Calculated properties

CoReS4 in #65 | PBEsol+SOC | electronic DOS in a window of about ±0.2 eV centered on the Fermi energy: 0.898 states/eV per atom
O8Pd4Sr in #166 | MACE-MPA-0 (machine-learned potential) | ΔH_f: -0.93 eV/atom
Ag4Ba2Ge3In in #115 | PET-OMAD-S (machine-learned potential) | ΔH_f: -0.31 eV/atom
HfKO6TiY in #216 | MS1 | V/N: 12.6 A^3/atom
Be3Pb3S2Se4 in #8, ε_[010] = +0.75%, uniaxial | r2SCAN | V/N: 25.3 A^3/atom
Hg2Mg2S3Te in #47 | HSE06 | electronic DOS in a window of about ±0.2 eV centered on the Fermi energy: 0.089 states/eV per atom
CuInPd4 in #216 | r2SCAN | softest optical mode frequency at q = 0 (negative if unstable): -73.36 cm^-1
C10H2CuF12O4 in #2, under 4 GPa | HSE06+D3(BJ) | highest spin magnetic moment among all atomic sites: 0.717 Bohr magnetons
Pb2S4Si in #40 | PBEsol | harmonic average of the effective mass of holes over crystal directions: 0.856 m₀
GaAl7Sb2As6 in Pm | r2SCAN | mean Sb-site bond distance (CN = 4): 2.608 Å
Hg3MnSe4 in #215, +0.5% biaxial strain parallel to (111) | r2SCAN+rVV10 | V/N: 28.2 A^3/atom
CaAg2Ge2 in I4/mmm, +3% biaxial strain in the (001) plane | AM05 | theoretical E_gap: 0.00 eV